Computed values

When Sc2InAlN4 [Cmmm] is calculated with DFT (PBE), the atomic volume is 11.2 Å³/atom.